Simulation summary

Mg2HgZn2Te5 (No. 160)
functional: PBEsol
bulk modulus: 42 GPa

TiNiCuAl (P63mc)
functional: PBEsol
bulk modulus: 158 GPa